1. Sc3Ge2 (space group R-3): r2SCAN D(EF) 0.58 per eV per atom
2. Mn6O7F5 (space group P1): r2SCAN+U me* (5° from [10−1]) 5.7 m0, me* (20° from [101]) 22 m0
3. γ-MnO2 (space group C2/m): r2SCAN+U hole effective mass at 20° from the normal to the bc plane 1.9 m0, effective hole mass parallel to b 3.7 m0, hole effective mass at 20° from the c axis 5.4 m0
4. La2IrPt3Sb4 (space group P-4m2): r2SCAN bare Drude plasma energy 3.48 eV, lowest of the three principal unscreened plasma energies 2.73 eV, lowest plasmon energy ħω_pl 14.64 eV, solar absorptance of an opaque sample 46 %, daylight transmittance of a 10 nm film 28 %, bandwidth of hyperbolic dispersion 0.00 eV
5. Zr3VSe6 (space group R-3): r2SCAN avg. Bader charge (Zr) 1.86 e, avg. Bader charge (V) 1.24 e, avg. Bader charge (Se) -1.14 e
6. Mg3Ag5 (space group P4/mmm): r2SCAN colour parameter L* 92, colour parameter a* 3, b* value 12, C* (CIELAB color) 12
7. ordered Mg3In0.8Ga0.2 (space group P4/mmm): r2SCAN reflectance trough wavelength 520 nm, minimum reflectance of the dip 79 %
8. Ra2UF8 (space group C2/m): r2SCAN+U conduction-band effective mass 49.00 m0
9. MnAg3Au4 (space group I4/mmm): r2SCAN D(EF) 0.28 per eV per atom
10. CaMgIn5 (space group P4/mmm): r2SCAN ε″ (interband, 0.5 eV) 162, ε″ (interband, 0.75 eV) 86, ε″ (interband, 1 eV) 52, ε″ (interband, 1.25 eV) 31, ε″ (interband, 1.5 eV) 23, ε″ (interband, 2 eV) 14
11. Sr2Au2Ga (space group C2/c): r2SCAN Vzz at the Sr nucleus 4.31 ×10²¹ V/m², EFG asymmetry parameter η at the Sr site 0.85, modulus of the strontium nuclear quadrupole coupling e²Qq/h 31.8 MHz, highest ν_NQR(Sr) 4.98 MHz, Vzz at the Ga nucleus -1.02 ×10²¹ V/m², EFG asymmetry parameter η at the Ga site 0.82
12. CsRbTcI6 (space group P312): r2SCAN+rVV10 conduction-band effective mass 16.00 m0
13. CaPbMnCl6 (space group P-31c): r2SCAN+U+rVV10 conduction-band effective mass 1.10 m0
14. Ba3Sc2S6 (space group I4/mmm): r2SCAN+rVV10 electron DOS effective mass 1.7 m0, effective density of states in the conduction band at 300 K 5.7e+19 per cm³, E_CB2 − E_CB1 1.39 eV, hole eff. mass 0.66 m0, hole density-of-states effective mass 1.3 m0, 300 K effective density of valence-band states NV 3.8e+19 per cm³
15. Zr4AuC2As (space group P-6m2): r2SCAN resistivity–mean free path product along the worst axis 101 ×10⁻¹⁶ Ω m²
16. La3Rh4Ga4 (space group I-43m): r2SCAN C11 156 GPa, C12 91.4 GPa, C44 35.4 GPa